2e15 cm-3 doped 3C-AlGaN2 of thickness 7 µm was studied in GGA-PBEsol, where its excess energy over the binary phases equals 16.0 meV atom⁻¹.
Ga3InAs4 at a strain of −1.5% was studied in GGA-PBEsol, where its excess energy over the binary phases equals 17.3 meV atom⁻¹.